{"compound": "Co6Ti4ScLu", "space_group": "I4/mmm", "system": "pressurized to 5 GPa", "method": "PBEsol", "magnetization M [μ_B/atom]": 0.03}
{"compound": "Pd2Mn3", "space_group": "P4/mmm", "method": "optB88-vdW+SOC", "remark": "not the ground state; doubtful", "magnetization M [μ_B/atom]": 1.83}
{"compound": "Mn6SiGe2", "space_group": "P-62m", "method": "r2SCAN", "magnetization M [μ_B/atom]": 2.05}
{"compound": "InFe2B2", "space_group": "Cmmm", "system": "in the Fe2AlB2 lattice", "method": "r2SCAN+SOC", "magnetization M [μ_B/atom]": 0.58}
{"compound": "NiVBaP2", "space_group": "I-4m2", "method": "r2SCAN", "magnetization M [μ_B/atom]": 0.21}
{"compound": "MnCrCaP2", "space_group": "I-4m2", "system": "ε_biax = -1.5% in the (100) plane", "method": "r2SCAN", "magnetization M [μ_B/atom]": 0.86}
{"compound": "Pb2VBr6", "space_group": "C2/m", "method": "PBEsol+SOC", "magnetization M [μ_B/atom]": 0.33}
{"compound": "TiKF2Cl2", "space_group": "P4/mmm", "method": "r2SCAN-L", "magnetization M [μ_B/atom]": 0.17}
{"compound": "Zn3MnTe4", "space_group": "P-42m", "system": "ε_biax = -1.6% in the (110) plane", "method": "vdW-DF2", "magnetization M [μ_B/atom]": 0.00}
{"compound": "BiNiIn", "space_group": "F-43m", "system": "in the InNiSb lattice", "method": "LDA (VWN)", "magnetization M [μ_B/atom]": 0.00}
{"compound": "NbCoNiAl", "space_group": "F-43m", "system": "at 1.5 GPa", "method": "HSE06", "magnetization M [μ_B/atom]": 0.62}
{"compound": "Heusler Co2MnSi", "system": "ε_biax = -1% in the (001) plane", "method": "r2SCAN", "magnetization M [μ_B/atom]": 1.25, "experiment": "unstrained Co2MnSi (L2_1 Heusler, Fm-3m): saturation moment per atom = 1.25 μB"}
{"compound": "IrNdSi3", "space_group": "I4mm", "system": "in the NdCoSi3 lattice", "method": "r2SCAN", "magnetization M [μ_B/atom]": 0.62}
{"compound": "NbMoSeTe3", "space_group": "P3m1", "method": "N12-SX", "magnetization M [μ_B/atom]": 0.08}
{"compound": "DySBr", "space_group": "Pmmn", "method": "HSE06+D3(BJ)", "magnetization M [μ_B/atom]": 1.67}
{"compound": "PbVO2", "space_group": "R-3m", "method": "LDA", "magnetization M [μ_B/atom]": 0.44}
{"compound": "L12 MnNi3", "space_group": "Pm-3m", "system": "-1.6% biaxial strain in the (001) plane", "method": "r2SCAN+SOC", "magnetization M [μ_B/atom]": 1.37, "experiment": "unstrained MnNi3 (Cu3Au type, Pm-3m): saturation moment per atom = 1.1 μB (0 K, ordered state)"}
{"compound": "In2CoSc3", "space_group": "P4/mmm", "system": "ε_biax = -2.4% in the (110) plane", "method": "r2SCAN", "magnetization M [μ_B/atom]": 0.10}
{"compound": "AgNiTi2", "space_group": "Fm-3m", "system": "in the Sc2NiAg lattice", "method": "OFR2", "magnetization M [μ_B/atom]": 0.63}
{"compound": "B35 FeGe", "method": "r2SCAN+SOC", "magnetization M [μ_B/atom]": 1.13, "experiment": "FeGe (B20, P213): saturation moment per atom = 0.5 μB (bulk, field-saturated helimagnet)"}
{"compound": "NiLaO2", "space_group": "P4/mmm", "system": "ε_biax = -2% in the (100) plane", "method": "WC", "magnetization M [μ_B/atom]": 0.00}
{"compound": "InMn3C", "space_group": "Pm-3m", "method": "HISS", "magnetization M [μ_B/atom]": 2.40}
{"compound": "SrFeN", "space_group": "P4/nmm", "method": "r2SCAN", "magnetization M [μ_B/atom]": 1.02}
{"compound": "Co4SiGe", "space_group": "P4/mmm", "method": "HSE06", "remark": "doubtful: the cells may be in different spin or electronic states, so their differences needn't come from the stated change", "magnetization M [μ_B/atom]": 0.91}